(111) surface of SrF2, reaction Sr* + F* + CH3COOH(g) → Sr(CH3COO)* + HF(g) at a top Sr atom (originally bonded to 7 F), 1.29 nm² slab cell | HSE06-D3(BJ)//r2SCAN+rVV10 (remark: not checked against measurements) | reaction energy ΔE for taking up the ligand: 0.09 eV
Al2O3(0001) (α phase, bare surface), reaction AlCl3(NMe3)* + NMe3(g) → AlCl3(NMe3)2* at a top Al atom (originally bonded to 3 O), 1.37 nm² slab cell | HSE06-D3(BJ)//r2SCAN+rVV10 (remark: not checked against measurements; a state may be metastable) | reaction energy ΔE for taking up the ligand: -0.23 eV
non-crystalline HfOF2, reaction HfH2* + F* + SiH4(g) → HfH3* + SiH3F(g) at a top Hf atom (originally bonded to 6 F), 1.39 nm² slab cell | RPBE//r2SCAN+rVV10 (remark: not checked against measurements; one site of one small amorphous model) | reaction energy ΔE for taking up the ligand: 0.70 eV
F-terminated m-ZrO2(-111) (18.0 F nm⁻²), reaction ZrCl2* + F* + HCl(g) → ZrCl3* + HF(g) at a top Zr atom (originally bonded to 6 F; already out on the surface, 6.4 Å from its lattice site), 1.33 nm² supercell with the surface rebuilt | rev-vdW-DF2//r2SCAN+rVV10 (remark: not checked against measurements; the surface has many rebuilt forms, and lower ones may exist; the surface is metastable, as it has a lower form) | reaction energy ΔE for taking up the ligand: 0.26 eV
(100) surface of HfF4, reaction Hf(CH3CN)* + CH3CN(g) → Hf(CH3CN)2* at a top Hf atom (originally bonded to 6 F), 1.52 nm² slab cell | ωB97M-V//r2SCAN+rVV10 (remark: not checked against measurements; a state may be metastable) | reaction energy ΔE for taking up the ligand: -1.06 eV
(110) surface of MgF2, reaction Mg* + PEt3(g) → Mg(PEt3)* at a top Mg atom (originally bonded to 5 F), 1.58 nm² slab cell | RPBE//r2SCAN+rVV10 (remark: not checked against measurements) | reaction energy ΔE for taking up the ligand: -0.08 eV
β-ZrF4 (-111) facet, reaction ZrI* + F* + HI(g) → ZrI2* + HF(g) at a top Zr atom (originally bonded to 6 F), 1.80 nm² slab cell | RPBE//r2SCAN+rVV10 (remark: not checked against measurements) | reaction energy ΔE for taking up the ligand: 1.14 eV
5-coordinated surface site of ScF3 (100), reaction Sc(CH3COO)2* + F* + CH3COOH(g) → Sc(CH3COO)3* + HF(g) at a top Sc atom (originally bonded to 5 F), 1.62 nm² slab cell | ωB97M-V//r2SCAN+rVV10 (remark: not checked against measurements; a state may be metastable; includes a rearrangement of the surface) | reaction energy ΔE for taking up the ligand: 0.13 eV